Simulation summary

Crystal; Symmetry; Method; Formation energy [eV per atom]
Co2WMoO8; P2; DFT-PBE; -1.63